With optB88-vdW, we obtain for HfZr2NbN4 in R-3m a density of states N(E) averaged over approximately E<sub>F</sub> ± 0.2 eV of 0.355 states/eV per atom.

Calculations on Mo<sub>3</sub>N<sub>2</sub> in R-3m with DFT-r2SCAN yield a density of states N(E) averaged over approximately E<sub>F</sub> ± 0.2 eV of 0.515 states/eV per atom.

With TM, we obtain for Mg6RhAg in I4/mmm a density of states N(E) averaged over approximately E<sub>F</sub> ± 0.2 eV of 0.346 states/eV per atom.

With DFT-PBEsol, we obtain for the (110) facet of Au<sub>4</sub>Cu<sub>5</sub>Pt in P4/mmm (film thickness 7.9 Å) (remark: doubtful) a density of states N(E) averaged over approximately E<sub>F</sub> ± 0.2 eV of 0.375 states/eV per atom.

With DFT (LDA), we obtain for the (010) facet of FeIr<sub>5</sub> in Cm (film thickness 4.1 Å) a density of states N(E) averaged over approximately E<sub>F</sub> ± 0.2 eV of 1.514 states/eV per atom, a spin polarisation near the Fermi level of -0.48 % and a maximum atom-resolved spin moment of 2.920 μ_B.

Calculations on the (110) facet of LaO<sub>6</sub>OsRb<sub>2</sub> in Fm-3m (film thickness 6.0 Å) with DFT-PBEsol yield a density of states N(E) averaged over approximately E<sub>F</sub> ± 0.2 eV of 0.442 states/eV per atom.

With DFT-PBEsol, we obtain for the (11-20) facet of LaP<sub>2</sub>Pt<sub>2</sub>Sr in P-3m1 (film thickness 4.1 Å) (remark: doubtful) a density of states N(E) averaged over approximately E<sub>F</sub> ± 0.2 eV of 0.443 states/eV per atom.

Calculations on S<sub>6</sub>SnTaTi in Cm with r²SCAN+D3(BJ) yield a density of states N(E) averaged over approximately E<sub>F</sub> ± 0.2 eV of 0.286 states/eV per atom.

With r²SCAN+rVV10, we obtain for the (11-20) surface of La2PtAl in R3m (13.6 Å film) a density of states N(E) averaged over approximately E<sub>F</sub> ± 0.2 eV of 0.818 states/eV per atom.

With rev-vdW-DF2, we obtain for a sheet of LaBr2 in R3m (4 layers) a density of states N(E) averaged over approximately E<sub>F</sub> ± 0.2 eV of 1.503 states/eV per atom.

With DFT-HSE06, we obtain for the (110) facet of PtRh<sub>4</sub> in I4/m (film thickness 8.5 Å) a density of states N(E) averaged over approximately E<sub>F</sub> ± 0.2 eV of 1.092 states/eV per atom.

With DFT-PBEsol, we obtain for a (101) film of Hf3Si2 (about 8 Å thick, with Ti for the outermost Hf) a density of states N(E) averaged over approximately E<sub>F</sub> ± 0.2 eV of 0.870 states/eV per atom.

Calculations on the (110) surface of ZrTa5Nb4 in P4/mmm (9.3 Å film) with r²SCAN+SOC yield a density of states N(E) averaged over approximately E<sub>F</sub> ± 0.2 eV of 1.299 states/eV per atom.

Calculations on the (010) facet of ordered NbAs<sub>0.5</sub>P<sub>0.5</sub> in Imm2 (film thickness 15.3 Å) with DFT-PBEsol yield a density of states N(E) averaged over approximately E<sub>F</sub> ± 0.2 eV of 0.475 states/eV per atom.

With AM05, we obtain for the (110) facet of RhSbY in F-43m (film thickness 4.6 Å) a density of states N(E) averaged over approximately E<sub>F</sub> ± 0.2 eV of 0.820 states/eV per atom.

With rev-vdW-DF2, we obtain for the (001) facet of In<sub>2</sub>IrLa in Cmcm (film thickness 12.2 Å) a density of states N(E) averaged over approximately E<sub>F</sub> ± 0.2 eV of 0.632 states/eV per atom.

With DFT-HSE06, we obtain for the (110) facet of MnRh<sub>2</sub>Zr in Fm-3m (film thickness 8.9 Å) a density of states N(E) averaged over approximately E<sub>F</sub> ± 0.2 eV of 0.355 states/eV per atom, a spin polarisation near the Fermi level of -18.68 % and a maximum atom-resolved spin moment of 4.430 μ_B.

With WC, we obtain for the (110) facet of ordered Mg<sub>0.2</sub>Zn<sub>0.8</sub>Pt in P4/mmm (film thickness 8.1 Å) a density of states N(E) averaged over approximately E<sub>F</sub> ± 0.2 eV of 0.363 states/eV per atom.

With DFT-PBEsol, we obtain for the (100) facet of CoCuTi<sub>6</sub> in I4/mmm (film thickness 8.4 Å) a density of states N(E) averaged over approximately E<sub>F</sub> ± 0.2 eV of 1.296 states/eV per atom.

With r²SCAN+rVV10, we obtain for the (10-11) facet of Co<sub>3</sub>Hf<sub>2</sub>Sc<sub>2</sub> in R-3m (film thickness 11.2 Å) a density of states N(E) averaged over approximately E<sub>F</sub> ± 0.2 eV of 0.614 states/eV per atom.

With DFT-HSE06, we obtain for a film, in (001) orientation, of Al<sub>2</sub>LaRh (with a thickness of about 11 Å, orientation given in the ordered crystal's own axes) a density of states N(E) averaged over approximately E<sub>F</sub> ± 0.2 eV of 0.500 states/eV per atom.

Calculations on the (100) facet of GeRu<sub>2</sub>SiY in I4mm (film thickness 4.2 Å) with DFT-r2SCAN yield a density of states N(E) averaged over approximately E<sub>F</sub> ± 0.2 eV of 0.832 states/eV per atom.

Calculations on AuTa<sub>8</sub> in I4/mmm with rMS-RPBEl yield a density of states N(E) averaged over approximately E<sub>F</sub> ± 0.2 eV of 0.741 states/eV per atom.

With HSE03, we obtain for the (11-20) facet of GaNiV in P-6m2 (film thickness 10.1 Å) a density of states N(E) averaged over approximately E<sub>F</sub> ± 0.2 eV of 0.756 states/eV per atom.